Computed values

DFT (r2SCAN) gives RhYGe (space group P-62m) a mean Bader effective charge QB of Y of 1.69 e, a mean Bader effective charge QB of Rh of -0.82 e and a mean Bader effective charge QB of Ge of -0.86 e.